Simulation summary

At the LAK level, an As_S center in tetragonal Zn4O3S (space group No. 121) (sublattice concentration 1/4) (remark: doubtful) shows a net spin moment of the cell of 0.334 μB and a largest spin moment on one atom of 0.105 μB.
According to DFT (PBEsol), a neutral Mo vacancy (site 1 of 2) in TaMo2ReSe8 (space group Pmm2) (24-atom cell) (remark: doubtful) has a net spin moment of the cell of 0.000 μB.